With r²SCAN+rVV10, we obtain for La₆SbS₅ (C2/m) an unscreened intraband plasma energy of 3.60 eV, a lowest bare plasma energy over all polarisations of 3.34 eV, a first (lowest) plasmon energy of 1.93 eV, a spectral width of the transmission window above the plasmon of 0.00 eV, a solar absorptance of an opaque sample of 48 % and a visible transmittance T_vis at a film thickness of 10 nm of 74 %.
Calculations on NbPt6Cu (P4/mmm) with DFT (r2SCAN) yield a plasma energy ħω_p of 4.18 eV, a vF,rms of 3.46 ×10⁵ m/s, an interconnect figure of merit ρλ of 10.8 ×10⁻¹⁶ Ω m², a lowest Drude plasma frequency of 3.66 eV, a maximum plasma energy ħω_p of 4.41 eV and an electrical resistivity times electron mean free path (ρ·λ) for transport along the best axis of 9.91 ×10⁻¹⁶ Ω m².
With DFT (r2SCAN), we obtain for Ba₅Mg₄In (P4/mmm) a σ_abs/V for a small spherical nanoparticle in water at λ = 400–700 nm of 29 μm²/μm³ and a σ_abs/V for a small spherical nanoparticle in water at λ = 700–1350 nm of 9.9 μm²/μm³.
Calculations on Ni2In-type Zr₂Al with DFT (r2SCAN) yield a σ_abs/V for a small spherical nanoparticle in water at λ = 400–700 nm of 12 μm²/μm³ and a σ_abs/V for a small spherical nanoparticle in water at λ = 700–1350 nm of 5.3 μm²/μm³.